Computed values

Q: What does r2SCAN-D4//rev-vdW-DF2 give for the direct conversion of solid Ta2Cl10 into Ta2Cl10 vapor (crystalline molecular solid, C2/m symmetry, primitive-cell Z = 3) (remark: the same calculation in rev-vdW-DF2 missed its lab check on differences between like compounds)?
A: The static sublimation energy (no vibrations) is 93.0 kJ/mol, the sublimation enthalpy at 298 K is 87.9 kJ/mol and the D4 dispersion part of the static sublimation energy is 61.5 kJ/mol.

Task: estimate the r2SCAN+rVV10//rev-vdW-DF2 result for the sublimation Ti2(OiPr)4Cl4(s) → Ti2(OiPr)4Cl4(g) (crystalline molecular solid, P21/c symmetry, primitive-cell Z = 2) (remark: the same calculation in rev-vdW-DF2 missed its lab check on differences between like compounds).
Answer: static sublimation energy (no vibrations) 142.4 kJ/mol and sublimation enthalpy at 298 K 138.4 kJ/mol

Q: What does rev-vdW-DF2 give for solid Y(C5HMe4)3 (C5HMe4 has SMILES Cc1c(C)c(C)[cH-]c1C) (crystalline molecular solid, R-3 symmetry, primitive-cell Z = 2) (remark: this method missed its lab check on differences between like compounds; this functional's sublimation energies depend on the pseudopotentials)?
A: The static sublimation energy (no vibrations) is 153.0 kJ/mol, the sublimation enthalpy at 298 K is 148.7 kJ/mol, the energy to separate the crystal into unrelaxed molecules is 157.3 kJ/mol and the energy change of a free molecule on relaxing from its shape in the crystal is -4.2 kJ/mol.

Q: What does r2SCAN-D4//rev-vdW-DF2 give for solid Ga(C7H9N)Cl2H (C7H9N has SMILES Cc1cncc(C)c1) (crystalline molecular solid, P21/c symmetry, primitive-cell Z = 4) (remark: the same calculation in rev-vdW-DF2 missed its lab check on differences between like compounds)?
A: The static sublimation energy (no vibrations) is 116.7 kJ/mol, the sublimation enthalpy at 298 K is 110.3 kJ/mol and the D4 dispersion part of the static sublimation energy is 54.9 kJ/mol.

Task: estimate the rev-vdW-DF2 result for solid Fe(C6H5O)(C5H5) (C6H5O has SMILES [O-]C=C1C=CC=C1) (P212121 molecular crystal, primitive cell of 4 formula units) (remark: this method missed its lab check on differences between like compounds; this functional's sublimation energies depend on the pseudopotentials).
Answer: static sublimation energy (no vibrations) 98.7 kJ/mol, sublimation enthalpy at 298 K 92.5 kJ/mol, energy to separate the crystal into unrelaxed molecules 100.4 kJ/mol and energy change of a free molecule on relaxing from its shape in the crystal -1.7 kJ/mol

Task: estimate the r2SCAN-D4//rev-vdW-DF2 result for solid C8H12GeO8 (SMILES CC(=O)[O][Ge]([O]C(C)=O)([O]C(C)=O)[O]C(C)=O) (molecular solid in P-421c, primitive cell of 2 formula units, assumed to pack like the corresponding silicon compound) (remark: the same calculation in rev-vdW-DF2 missed its lab check on differences between like compounds).
Answer: static sublimation energy (no vibrations) 111.5 kJ/mol, sublimation enthalpy at 298 K 105.8 kJ/mol and D4 dispersion part of the static sublimation energy 56.1 kJ/mol

Q: What does r2SCAN-D4//rev-vdW-DF2 give for solid Ba(C9H23N3)(C2H12B2N)2 (C9H23N3 has SMILES CN(C)CCN(C)CCN(C)C, C2H12B2N has SMILES [BH3-][N+]([BH3-])(C)C) (crystalline molecular solid, P21/c symmetry, primitive-cell Z = 4) (remark: the same calculation in rev-vdW-DF2 missed its lab check on differences between like compounds)?
A: The static sublimation energy (no vibrations) is 135.2 kJ/mol, the sublimation enthalpy at 298 K (estimated as the static energy minus 2RT) is 130.2 kJ/mol and the D4 dispersion part of the static sublimation energy is 78.6 kJ/mol.

Task: estimate the rev-vdW-DF2 result for solid Al(C2H6Se)Cl3 (C2H6Se has SMILES C[Se]C) (molecular crystal, space group Pbcm, 4 formula units per primitive cell) (remark: this method missed its lab check on differences between like compounds; this functional's sublimation energies depend on the pseudopotentials).
Answer: static sublimation energy (no vibrations) 96.5 kJ/mol, sublimation enthalpy at 298 K 91.0 kJ/mol, energy to separate the crystal into unrelaxed molecules 113.6 kJ/mol and energy change of a free molecule on relaxing from its shape in the crystal -17.1 kJ/mol

Task: estimate the rev-vdW-DF2 result for solid Ca(C2H12B2N)2(dme) (C2H12B2N has SMILES [BH3-][N+]([BH3-])(C)C) (molecular crystal, space group P-1, 4 formula units per primitive cell) (remark: this method missed its lab check on differences between like compounds; this functional's sublimation energies depend on the pseudopotentials).
Answer: static sublimation energy (no vibrations) 127.2 kJ/mol, sublimation enthalpy at 298 K (estimated as the static energy minus 2RT) 122.2 kJ/mol, energy to separate the crystal into unrelaxed molecules 135.4 kJ/mol and energy change of a free molecule on relaxing from its shape in the crystal -8.2 kJ/mol

Q: What does r2SCAN+rVV10//rev-vdW-DF2 give for solid Nb(C2H6Se)Cl5 (C2H6Se has SMILES C[Se]C) (molecular crystal, space group Cmc21, 2 formula units per primitive cell) (remark: the same calculation in rev-vdW-DF2 missed its lab check on differences between like compounds)?
A: The static sublimation energy (no vibrations) is 100.7 kJ/mol and the sublimation enthalpy at 298 K is 96.0 kJ/mol.

Task: estimate the r2SCAN+rVV10//rev-vdW-DF2 result for the direct conversion of solid Ir4F20 into Ir4F20 vapor (molecular solid in P21/c, primitive cell of 2 formula units, assumed to pack like the corresponding rhodium compound) (remark: the same calculation in rev-vdW-DF2 missed its lab check on differences between like compounds).
Answer: static sublimation energy (no vibrations) 161.3 kJ/mol and sublimation enthalpy at 298 K 156.4 kJ/mol

Q: What does PBE0-D4//rev-vdW-DF2 give for the sublimation Ga3(NMe2)3H6(s) → Ga3(NMe2)3H6(g) (crystalline molecular solid, P21/c symmetry, primitive-cell Z = 4) (remark: the same calculation in rev-vdW-DF2 missed its lab check on differences between like compounds)?
A: The static sublimation energy (no vibrations) is 97.1 kJ/mol, the sublimation enthalpy at 298 K is 93.5 kJ/mol and the D4 dispersion part of the static sublimation energy is 93.4 kJ/mol.

Q: What does rev-vdW-DF2 give for solid Fe(C4H6)(CO)3 (C4H6 has SMILES C=CC=C) (molecular crystal, space group P212121) (remark: this method missed its lab check on differences between like compounds; this functional's sublimation energies depend on the pseudopotentials)?
A: The static sublimation energy (no vibrations) is 72.8 kJ/mol, the sublimation enthalpy at 298 K is 67.4 kJ/mol, the energy to separate the crystal into unrelaxed molecules is 73.7 kJ/mol and the energy change of a free molecule on relaxing from its shape in the crystal is -0.9 kJ/mol.

Task: estimate the rev-vdW-DF2 result for the sublimation Ga2(tBu)4(C2H4N)2(s) → Ga2(tBu)4(C2H4N)2(g) (C2H4N has SMILES [CH-]=NC) (crystalline molecular solid, P21/c symmetry, primitive-cell Z = 2) (remark: this method missed its lab check on differences between like compounds; this functional's sublimation energies depend on the pseudopotentials).
Answer: static sublimation energy (no vibrations) 132.9 kJ/mol, sublimation enthalpy at 298 K (estimated as the static energy minus 2RT) 128.0 kJ/mol, energy to separate the crystal into unrelaxed molecules 134.8 kJ/mol and energy change of a free molecule on relaxing from its shape in the crystal -1.9 kJ/mol

Q: What does r2SCAN+rVV10//rev-vdW-DF2 give for the sublimation Ti2(C6H18N4Si)2(NMe2)4(s) → Ti2(C6H18N4Si)2(NMe2)4(g) (C6H18N4Si has SMILES CN(C)[Si]([N-2])(N(C)C)N(C)C) (molecular solid, space group: P-1, formula units per primitive cell: 1) (remark: the same calculation in rev-vdW-DF2 missed its lab check on differences between like compounds)?
A: The static sublimation energy (no vibrations) is 178.7 kJ/mol and the sublimation enthalpy at 298 K is 175.9 kJ/mol.

Q: What does rev-vdW-DF2 give for solid Co(C12H20P)(acac) (C12H20P has SMILES CC(C)(C)c1ccc(C(C)(C)C)[p-]1) (molecular crystal, space group P-1, 2 formula units per primitive cell) (remark: this method missed its lab check on differences between like compounds; this functional's sublimation energies depend on the pseudopotentials)?
A: The static sublimation energy (no vibrations) is 130.5 kJ/mol, the sublimation enthalpy at 298 K (estimated as the static energy minus 2RT) is 125.6 kJ/mol, the energy to separate the crystal into unrelaxed molecules is 133.8 kJ/mol and the energy change of a free molecule on relaxing from its shape in the crystal is -3.3 kJ/mol.

Task: estimate the r2SCAN-D4//rev-vdW-DF2 result for solid Ir(C5H6ClO2)3 (C5H6ClO2 has SMILES CC(=O)C(Cl)=C(C)[O-]) (molecular crystal, space group C2/c, 2 formula units per primitive cell, hypothetical packing copied from the Fe analogue) (remark: the same calculation in rev-vdW-DF2 missed its lab check on differences between like compounds).
Answer: static sublimation energy (no vibrations) 132.3 kJ/mol, sublimation enthalpy at 298 K (estimated as the static energy minus 2RT) 127.3 kJ/mol and D4 dispersion part of the static sublimation energy 93.5 kJ/mol

Task: estimate the r2SCAN-D4//rev-vdW-DF2 result for the sublimation 1/3 Cu3(C5HF6N2)3(s) → CuC5F6HN2(g) (C5HF6N2 has SMILES FC(F)(F)c1cc(C(F)(F)F)[n-]n1) (crystalline molecular solid, P-1 symmetry, primitive-cell Z = 2) (remark: the same calculation in rev-vdW-DF2 missed its lab check on differences between like compounds).
Answer: static sublimation energy (no vibrations) 324.7 kJ/mol and sublimation enthalpy at 298 K 316.3 kJ/mol

Task: estimate the PBE0-D4//rev-vdW-DF2 result for the sublimation 1/2 Nb2(C6H7P)4Cl8(s) → NbC12Cl4H14P2(g) (C6H7P has SMILES Pc1ccccc1) (molecular crystal, space group Pbca, 4 formula units per primitive cell) (remark: the same calculation in rev-vdW-DF2 missed its lab check on differences between like compounds).
Answer: static sublimation energy (no vibrations) 182.7 kJ/mol and sublimation enthalpy at 298 K (estimated as the static energy minus 2RT) 177.8 kJ/mol

Task: estimate the r2SCAN+rVV10//rev-vdW-DF2 result for solid Rh(C8H8)(C5H5) (C8H8 has SMILES C1=CC=CC=CC=C1) (molecular solid in P21/c, primitive cell of 4 formula units, assumed to pack like the corresponding cobalt compound) (remark: the same calculation in rev-vdW-DF2 missed its lab check on differences between like compounds).
Answer: static sublimation energy (no vibrations) 103.9 kJ/mol and sublimation enthalpy at 298 K (estimated as the static energy minus 2RT) 98.9 kJ/mol

Task: estimate the PBE0-D4//rev-vdW-DF2 result for solid Hf(C6H10NO)2(NEt2)2 (C6H10NO has SMILES CN=C(C)C=C(C)[O-]) (molecular crystal, space group C2/c, 2 formula units per primitive cell, hypothetical packing copied from the Zr analogue) (remark: the same calculation in rev-vdW-DF2 missed its lab check on differences between like compounds).
Answer: static sublimation energy (no vibrations) 111.3 kJ/mol, sublimation enthalpy at 298 K (estimated as the static energy minus 2RT) 106.3 kJ/mol and D4 dispersion part of the static sublimation energy 129.7 kJ/mol

Q: What does PBE0-D4//rev-vdW-DF2 give for solid In(C7H11N2)(Me)2 (C7H11N2 has SMILES CN(C)Cc1ccc[n-]1) (molecular crystal, space group P21/c, 4 formula units per primitive cell, hypothetical packing copied from the Al analogue) (remark: the same calculation in rev-vdW-DF2 missed its lab check on differences between like compounds; the real compound may be bridged, and far less volatile)?
A: The static sublimation energy (no vibrations) is 96.5 kJ/mol, the sublimation enthalpy at 298 K (estimated as the static energy minus 2RT) is 91.5 kJ/mol and the D4 dispersion part of the static sublimation energy is 88.4 kJ/mol.

Task: estimate the PBE0-D4//rev-vdW-DF2 result for solid Cd(C11H22N2PSSe)2 (C11H22N2PSSe has SMILES CC(C)P(=S)(N=C([Se-])N1CCCC1)C(C)C) (molecular crystal in P-1 with Z = 2 in the primitive cell, ordered approximant of a disordered structure) (remark: the same calculation in rev-vdW-DF2 missed its lab check on differences between like compounds).
Answer: static sublimation energy (no vibrations) 205.0 kJ/mol, sublimation enthalpy at 298 K (estimated as the static energy minus 2RT) 200.0 kJ/mol and D4 dispersion part of the static sublimation energy 219.9 kJ/mol

Q: What does r2SCAN-D4//rev-vdW-DF2 give for solid Ti(C8H13O3)2(OiPr)2 (C8H13O3 has SMILES CC([O-])=CC(=O)OC(C)(C)C) (molecular crystal, C2/c, Z = 2 per primitive cell, hypothetical packing taken from the Zr analogue, ordered model of a disordered structure) (remark: the same calculation in rev-vdW-DF2 missed its lab check on differences between like compounds)?
A: The static sublimation energy (no vibrations) is 109.7 kJ/mol, the sublimation enthalpy at 298 K (estimated as the static energy minus 2RT) is 104.7 kJ/mol and the D4 dispersion part of the static sublimation energy is 88.3 kJ/mol.